First-principles data

At the GGA-PBEsol level, the (100) facet of InAl4As3Sb2 (C2) (t_film = 9.4 Å) shows a conduction band minimum below the vacuum level of 4.25 eV.
At the r2SCAN+SOC level, the (100) facet of La2SnSe5 (Pbam) (t_film = 8.1 Å) shows a conduction band minimum below the vacuum level of 5.32 eV.
At the HSE06 level, the (100) facet of SrMg2O3 (Immm) (t_film = 5.0 Å) shows a conduction band minimum below the vacuum level of 2.19 eV.
At the SOGGA level, the (11-20) facet of SnGe4S2Te3 (R3m) (t_film = 8.1 Å) shows a conduction band minimum below the vacuum level of 3.92 eV.
At the GGA-PBEsol level, the (11-20) surface of BaSrTe2 (R3m) (9.4 Å film) shows a conduction band minimum below the vacuum level of 2.45 eV.
According to r²SCAN, the (11-20) facet of LiMnIrO6 (P312) (t_film = 7.5 Å) (remark: doubtful) has a conduction band minimum below the vacuum level of 6.63 eV.
At the HSE06 level, the (100) facet of CdZn4Se4Te (Imm2) (t_film = 8.2 Å) shows a conduction band minimum below the vacuum level of 3.55 eV.
According to GGA-PBEsol, the (101) facet of lithium hexafluorogermanate (P42/mnm) (t_film = 8.1 Å) has a conduction band minimum below the vacuum level of 2.64 eV.
At the HSE06 level, the (001) surface of CaCO3-IIIb (P-1) (12.4 Å film) shows a conduction band minimum below the vacuum level of 0.93 eV.
According to optB88-vdW, the (010) surface of Sc2Zr2O7 (C2/m) (4.4 Å film) has a conduction band minimum below the vacuum level of 2.72 eV.
At the GGA-PBEsol level, the (11-20) surface of In3Ga2P2Sb3 (R3m) (6.5 Å film) shows a conduction band minimum below the vacuum level of 4.62 eV.
According to HSE12, the (010) surface of Ga3PAs2 (Cmc21) (10.2 Å film) has a conduction band minimum below the vacuum level of 3.51 eV.
At the r²SCAN level, the (100) surface of RbGdTe4 (P4/nbm) (6.8 Å film) shows a conduction band minimum below the vacuum level of 3.88 eV.
According to HSE06, a slab model of the (110) surface of La3CuO6 (thickness t ≈ 10 Å (ordered-cell indices)) has a conduction band minimum below the vacuum level of 3.91 eV.
At the r²SCAN level, the (11-20) facet of LaCoPoO6 (P312) (t_film = 10.4 Å) shows a conduction band minimum below the vacuum level of 5.56 eV.
According to TASK, the (001) facet of thallium monochloride (Fm-3m) (t_film = 9.5 Å) has a conduction band minimum below the vacuum level of 1.17 eV.